Simulation summary

Compound	Space group	Case	Functional	Remark	Principal ¹H hyperfine value (smallest in size) [MHz]	Principal ¹H hyperfine value (middle in size) [MHz]	Principal ¹H hyperfine value (largest in size) [MHz]
α-quartz SiO2	P3221	Zr on Si's site next to interstitial H, charge 0, spin 1/2, about C1 symmetry, nucleus: H with 1 O at 0.98 Å, part of the defect, 2.86 Å from the atom with the most spin	HSE	this charge is never the stable one	56.5	56.9	63.3
sapphire (Al2O3)	-	vacancy–H complex (V_Al–H_i), charge 0, spin 1, about C1 symmetry, nucleus: H with 1 O at 0.98 Å, part of the defect, 3.22 Å from the atom with the most spin	HSE	the ground state is unsure	-2.06	-3.83	5.17